Simulation summary

[LAK ΔSCF on r2SCAN geometries] amorphous InGaZnO4 of low density (4.75 g/cm³), nearest metal to an H on metal at an O vacancy holding two H (charge +2) (remark: not checked against measurements; a learned potential made the glass): scatter (1σ) of the core-level Ga 2p binding-energy shift (over 6 sites where that is Ga) = 0.45 eV